Within harmonic transition-state theory on r²SCAN+rVV10//rev-vdW-DF2, the reaction IrCp(CO)2* → Ir(cyclo[CCHCHCHCH])(CO)2* + H* on Ir(111) precovered with 1.2 (Cp) per nm² (surface cell area 1.61 nm²) (remark: the same calculation in rev-vdW-DF2 missed its lab check on clean surfaces' barriers; an adsorbate's ring lies on the surface, and has nearly left its metal; may be too fast, as any rise to the separated fragments isn't counted) is found to have a log10 of the forward rate constant in s⁻¹ (200 °C) of 7.4, a log10 of the forward rate constant in s⁻¹ (300 °C) of 8.5 and a log10 of the forward rate constant in s⁻¹ (400 °C) of 9.2.
Bi-site Co in rhombohedral Bi2Te3 was studied in r²SCAN+rVV10, where its Bader charge of the Co atom (defect charge -1) equals 0.66 e and its Bader charge of the Co atom (defect charge -2) equals 0.41 e.
Within HSE06, a W–H defect pair (W_Hf–H_i) in ZrHfO4 (Pc) (spin magnetic moments of 1 and 2 μB in charge states +2 and +1, respectively, metastable in charge state +2) (remark: the pair isn't bound at some charges) is found to have a transition level above valence band (+2/+1) of 3.06 eV and a transition level below conduction band (+2/+1) of 2.56 eV.
a shorted capacitor of wurtzite Al0.67Sc0.33N (0001) between Ti-ended TiN(111) electrodes (8 cation planes thick, ordered alloy with zigzag chains of the rarer cation, rock-salt TiN strained to fit the film, abrupt single-domain model, with Ru in place of the metal of the electrode's first plane at its top interface, polarized toward the top interface, planes counted from the interface that the polarization points away from) was studied in r²SCAN+rVV10 (remark: not checked against measurements; the electrode is strained by up to 5.6%), where its out-of-plane polar cation-anion offset in cation plane 7 equals 0.55 Å and its out-of-plane polar cation-anion offset in cation plane 8 equals 0.57 Å.
An F atom (bonded to 2 Hf of the surface) of reacted ClF3 (split into ClF2 (on Hf) and F (on Hf)) on hydroxylated (-111) surface of monoclinic HfO2 with 2.3 terminal and 2.3 bridging OH groups per nm² (coverage 0.76 × 10¹⁴ cm⁻²) was studied in PBEsol ΔSCF on r²SCAN+rVV10 geometries (remark: not checked against measurements; other products may be lower), where its core-level F 1s binding-energy shift (relative to F bonded to Cl in gaseous ClF3, a mean over 3 such atoms) equals -3.33 eV.
Within harmonic transition-state theory on r²SCAN+rVV10//rev-vdW-DF2, the reaction HfCp(NH)* → Hf(NH)* + (Cp)* on Hf/N-terminated HfN(100) (remark: the same calculation in rev-vdW-DF2 missed its lab check on barriers) is found to have a log10 of the forward rate constant in s⁻¹ (200 °C) of -4.7, a log10 of the forward rate constant in s⁻¹ (300 °C) of -1.5, a log10 of the forward rate constant in s⁻¹ (400 °C) of 0.6 and a log10 of the backward rate constant in s⁻¹ (300 °C, per site at unit coverages) of 6.8.
the In-As bond-breaking step in wet etching of InAs (modeled by the In(OH)2(H2O)-AsH2 cluster) by liquid water (cluster-continuum, 1 added explicit waters, pure H2O, hydrolysis path) was studied in LC-ωPBE-D3(BJ)/SMD//B3LYP-D4 (remark: this method missed its lab check; the change with temperature is unreliable; the metal has fewer neighbors than in many solids, so may react far more easily than its film; the metal may hold too few waters; ωB97M-V's barriers on metals are below measured ones), where its log10 of the Eyring rate per bond in s⁻¹ (80 °C, in pure water) equals -1.3 and its log10 of the Eyring rate per bond in s⁻¹ (160 °C, in pure water) equals 0.0.
Within BEEF-vdW on rev-vdW-DF2 geometries, an ordered monolayer of the carboxylic acid C11H5F17O2 (R-COOH → RCOO* + H*, R = 1H,1H,2H,2H-perfluorodecyl, H* on a surface anion) on bare tetragonal SrTiO3(001), TiO2-ended (Γ = 3.3 molecules nm⁻², 1/cell) (remark: this kind of calculation missed its lab check; such changes were mostly too negative) is found to have a change in work function on coating (the step in the vacuum level, with no band bending) of 0.95 eV.
Within PBE0-D3(BJ) on r²SCAN+rVV10 geometries, the reaction Ge-Se + H2S → Ge-SH + H-Se of one molecule with one Ge-Se bond in amorphous GeSe2 (at one 2.44 Å bond picked for a low transition state, with the attacked Ge bonded to 2 Se, and the leaving Se to 2 Ge at an angle of 94° to the bond) (remark: a learned potential made the glass; the attacked bond doesn't fully break) is found to have a computed gap of the cell at Γ (at the transition state) of 2.32 eV and a computed gap of the cell at Γ (in the product) of 2.35 eV.
Within DD-PBE0, interstitial oxygen in low-density amorphous InGaZnO4 (5.53 g/cm³) (where the defect of charge 0 is a peroxide species, first O coordinated to Ga at 1.87 Å and Zn at 1.95 Å, second to Zn at 1.96 and 2.19 Å, E_F at the bottom of the conduction band, with respect to 1/2 O2) (remark: a learned potential made the glass; not checked against measurements, and a related check on crystals missed; a single hole may be bound too weakly; one site in one model) is found to have a formation energy (charge -1) of -0.79 eV.
Within LC-ωPBE-D3(BJ)/SMD//B3LYP-D4, the aqueous cleavage of the Ti-N bond of TiF3-NH2 (a cluster model of the oxidised surface of a nitride of Ti) by OH⁻ (3 further explicit waters, etchant at 1 mol/L, hydrolysis) (remark: this method missed its lab check; the metal has fewer neighbors than in many solids, so may react far more easily than its film; the metal may hold too few waters; ωB97M-V's barriers on metals are below measured ones) is found to have a Gibbs energy barrier at 25 °C (largest rise from the reactants or any minimum reached first) of 32.0 kJ/mol and a log10 of the Eyring rate per bond in s⁻¹ (25 °C, 1 mol/L of etchant) of 7.2.
A surface Ga atom (bonded to 3 O, and to Cl of the adsorbate; 0.3 Å below the adsorbate-free surface's top heavy atom) beside reacted MoO2Cl2 (split into ClMoO2 (on Ga and O) and Cl (on Ga)) on bare β-Ga2O3(010) (coverage 0.73 per nm²) was studied in r²SCAN on r²SCAN+rVV10 geometries (remark: the surface is metastable, as it has a lower form; other products may be lower), where its Bader charge of Ga (ground state) equals 1.81 e and its Bader charge of Ga (with the core hole, counting its charge) equals 2.17 e.
Within r²SCAN on HSE06 geometries, Mg-site Li in periclase (MgO) (q = +1, S = 1, approx. Cs point group) (remark: HSE06, which gave the structure, may spread the hole too far) is found to have a net spin on all the Li atoms of 0.00 electrons, a net spin on all the Mg atoms of -0.07 electrons and a net spin on all the O atoms of 2.07 electrons.
Within ωB97M-V//ωB97X-D3(BJ), the dissociative attachment process e + BCl2(NC4H8) → Cl + BCl(NC4H8)⁻ in the gas phase (ligand: pyrrolidino) (remark: not checked against measurements) is found to have a thermochemical threshold energy at 0 K of 4.67 eV.
Within r²SCAN with semicore states, an In atom (bonded to 5 O at 2.02 to 2.26 Å) in amorphous In-Zn mixed oxide with a molar In-to-Zn ratio of 1:5 (no defects, quench #6) (remark: such values missed their lab check, which had only other elements; a learned potential made the glass) is found to have a quadrupole coupling C_Q of ¹¹⁵In of -307 MHz.
Within RPBE on r²SCAN geometries, an K atom dissolved interstitially in amorphous WSi2 (largest interstitial voids as initial sites, relaxed, arithmetic mean over sites) (remark: the same calculation in r2SCAN missed its lab check; a learned potential made the glass; other atoms move most in some hops; some hops end in hardly any well; some hops don't start from their lowest state; single hops understate the barrier to diffusion) is found to have a barrier of the easiest single hop of 0.88 eV and a solution energy at the easiest hop's saddle (against bulk K) of 3.99 eV.
Within binary-encounter-Bethe (BEB) theory on G0W0 levels//ωB97X-D3(BJ), gaseous InH2(NiPr2) (name: (diisopropylamido)dihydridoindium) (remark: not checked against measurements) is found to have an electron-impact ionization rate coefficient (Maxwellian electrons, kT = 2 eV) of 7.9e-16 m³/s, an electron-impact ionization rate coefficient (Maxwellian electrons, kT = 3 eV) of 5.7e-15 m³/s, an electron-impact ionization rate coefficient (Maxwellian electrons, kT = 5 eV) of 3.5e-14 m³/s and an electron-impact ionization rate coefficient (Maxwellian electrons, kT = 10 eV) of 1.8e-13 m³/s.
A Be–C defect pair (Be_Al–C_N) in 2H-AlN (charge 0, atom: Al with 3 N at 1.87 to 1.92 Å and 1 C at 1.93 Å, 1.9 Å from the defect) was studied in r²SCAN ΔSCF (remark: such values missed their lab check, which had only other elements), where its core-level Al 2p binding-energy shift (relative to the perfect crystal) equals -0.47 eV, its initial-state part of the Al 2p shift (relative to the perfect crystal) equals -0.35 eV and its final-state (screening) part of the Al 2p shift (relative to the perfect crystal) equals -0.12 eV.
the gas-phase dissociation AsCl2(NiPr2)⁻ → AsCl(NiPr2) + Cl⁻ was studied in ωB97M-V//ωB97X-D3(BJ) (remark: not checked against measurements), where its dissociation energy at 0 K equals 1.07 eV.
Within rev-vdW-DF2, the surface reaction Si2H6_ads → SiH3SiH2_ads + H_ads on Ru(0001) with 5.9 × 10¹⁴ cm⁻² of preadsorbed Cl (surface cell area 1.02 nm²) (remark: this method missed its lab check on clean surfaces' barriers; an adsorbate has partly split; it may split as it lands) is found to have an activation barrier from the adsorbed reactant of 0.03 eV.
antipolar o-ZrO2 (Pbca) with 3.12% of cation sites occupied by Ge and 3.12% by Ce (unstressed, disorder represented by a single Zr30GeCeO64 quasirandom cell) was studied in HSE06 on r²SCAN+rVV10 geometries (remark: not checked against measurements), where its energy relative to the polar Pca21 phase equals 14.1 meV per formula unit.
An O atom (bonded to 2 In and 1 Ga; 2.78 Å from the defect) at an O vacancy holding one H (charge +1; as H on metal; the missing O was bonded to 1 In and 2 Ga; nearest metals Ga at 1.9 Å, Ga at 2.1 Å, In at 2.2 Å, Ga at 3.6 Å and Ga at 3.6 Å) in amorphous In-Ga mixed oxide with a molar In-to-Ga ratio of 1:5 was studied in HSE06 on r²SCAN geometries (remark: such values missed their lab check; a learned potential made the glass), where its quadrupole coupling C_Q of ¹⁷O equals -5.52 MHz.
A Mg–Ti defect pair (Mg_Si–Ti_Si) in 4H-SiC (Si_k–Si_k site pair, M(q = -1) = 1 μ_B, M(q = -2) = 0 μ_B) was studied in DD-r²SCAN + one-dimensional multiphonon theory with HSE06 coupling (remark: from an extrapolated curve; other routes probably dominate; such values missed their lab check badly, and real capture can be far faster), where its direct multiphonon capture cross-section at 300 K (hole capture at charge -2) equals 1.2e-16 cm².
Within ωB97X-D3(BJ), the reactant complex of the gas-phase protolysis MoHCp2(OH) + H2O → MoCp2(OH)2 + H2 (in the singlet electronic state) is found to have an entropy at 298 K and 1 bar relative to the separated reactants of -125.0 J/(mol K) and a total Hirshfeld charge on the first reactant's atoms of 0.11 e.